Computed values

Compound & Case & Functional & Remark & Result \\
\hline
bare (100)-oriented silicon surface with asymmetric dimers in a primitive (2×2) pattern & surface Si atom (bonded to 3 Si, and to Si of the adsorbate; 0.3 Å below the adsorbate-free surface's top heavy atom) beside reacted SiH4 (split into SiH3 (on Si) and H (on Si)), at a coverage of 0.85/nm² & HSE06 ΔSCF on r2SCAN+rVV10 geometries & its lab check passed, but had no case like this; other products may be lower & Si 2p3/2 core ionization energy (relative to the vacuum level of the surface with no adsorbate, calibrated using one experimental peak) 104.53 eV; Si 2p3/2 BE shift from the substrate signal 0.23 eV \\
amorphous SiO$_{2}$ with a surface fluorine density of 4.1 nm⁻² & surface Si atom (bonded to F and 3 O; 1.6 Å below the surface's top heavy atom; one of 4 alike) & PBEsol ΔSCF on r2SCAN+rVV10 geometries & its lab check passed, but had no case like this; one small patch, and a learned potential made the glass; the surface is metastable, as it has a lower form & silicon 2p3/2 ionisation energy referred to the vacuum level and calibrated against one measured line 109.51 eV; Si 2p3/2 BE shift from the substrate signal 0.26 eV \\